| Crystal | Symmetry | Case | Theory | Remark | Isotropic ³³S hyperfine coupling a [MHz] | Axial ³³S hyperfine coupling b (A∥ = a + 2b) [MHz] |
|---|---|---|---|---|---|---|
| alpha-quartz silica | P3_221 | defect pair of a substitutional S impurity at the O site and a substitutional Sn impurity at the Si site, charge +3, spin 1/2, about C1 symmetry, nucleus: S with 2 O at 1.55 Å, part of the defect and with the most spin | DD-PBE0 on HSE06 geometries | the isotropic part lacks core polarization | 62.2 | 86.6 |